a bilayer of GaSe-type GaInS2 (S-In-Ga-S from the bottom) on GaSe in AbbA AccA stacking (site order bottom to top, uppercase = anion, coherently strained layers) was studied in HSE06-D3(BJ) on r2SCAN+rVV10 geometries (remark: not checked against measurements; sensitive to the layer spacing, which this method didn't relax), where its energy difference from the AbbA BaaB stacking equals 101.96 meV per unit cell.
Within r2SCAN+rVV10, a bilayer of GaSe-type GaInTe2 (Te-Ga-In-Te from the bottom) on GaSe-type GaInTe2 (Te-In-Ga-Te from the bottom) in AbbA CbbC stacking (stacking sequence read from the bottom up, capital letters denote anions) (remark: not checked against measurements) is found to have an energy difference from the AbbA BaaB stacking of -3.50 meV per unit cell, an interlayer spacing d (between the facing atomic planes) of 3.422 angstrom, a rigid-layer shear (C) mode frequency of 13.0 1/cm and an out-of-plane rigid-layer mode frequency of 18.7 1/cm.
Within r2SCAN+rVV10, a bilayer of GaSe-type In2SSe (Se-In-In-S from the bottom) on GaSe-type In2SSe (S-In-In-Se from the bottom) in AbbA AccA stacking (stacking sequence read from the bottom up, capital letters denote anions) (remark: not checked against measurements) is found to have an energy difference from the AbbA BaaB stacking of 78.50 meV per unit cell and an interlayer spacing d (between the facing atomic planes) of 3.849 angstrom.
Within LDA, a bilayer of GaSe-type Ga2SSe (S-Ga-Ga-Se from the bottom) on GaS midway between AbbA BaaB and AbbA CbbC stacking (site order bottom to top, uppercase = anion, coherently strained layers) (remark: not checked against measurements) is found to have an energy difference from the AbbA BaaB stacking of 14.10 meV per unit cell, an interlayer spacing d (between the facing atomic planes) of 3.141 angstrom and an electrostatic potential jump from the vacuum below to the vacuum above of 210.7 mV.
Within r2SCAN+rVV10, a bilayer of GaSe-type In2SeTe (Se-In-In-Te from the bottom) with its upper layer shifted 1/6 of the cell's long diagonal from AbbA AccA stacking (sites lettered from the bottom, anions in capitals, AbbA BaaB is at 1/3) (remark: not checked against measurements) is found to have an energy difference from the AbbA BaaB stacking of 57.51 meV per unit cell, an interlayer spacing d (between the facing atomic planes) of 3.711 angstrom and an electrostatic potential jump from the vacuum below to the vacuum above of 555.6 mV.
Within HSE06-D3(BJ) on r2SCAN+rVV10 geometries, an antiparallel bilayer of GaSe-type InTe in AbbA AccA stacking (sites lettered from the bottom, anions in capitals) (remark: not checked against measurements; sensitive to the layer spacing, which this method didn't relax) is found to have an energy difference from the AbbA BaaB stacking of 166.55 meV per unit cell.
a bilayer of GaSe-type Ga2SeTe (Se-Ga-Ga-Te from the bottom) midway between AbbA BaaB and AbbA CbbC stacking (stacking sequence read from the bottom up, capital letters denote anions) was studied in r2SCAN+rVV10 (remark: not checked against measurements), where its energy difference from the AbbA BaaB stacking equals 15.98 meV per unit cell, its interlayer spacing d (between the facing atomic planes) equals 3.551 angstrom and its electrostatic potential jump from the vacuum below to the vacuum above equals 687.1 mV.
Within HSE06-D3(BJ) on r2SCAN+rVV10 geometries, an antiparallel bilayer of GaSe-type AlSe on GaSe in AbbA AccA stacking (site order bottom to top, uppercase = anion, coherently strained layers) (remark: not checked against measurements; sensitive to the layer spacing, which this method didn't relax) is found to have an energy difference from the AbbA BaaB stacking of 95.43 meV per unit cell.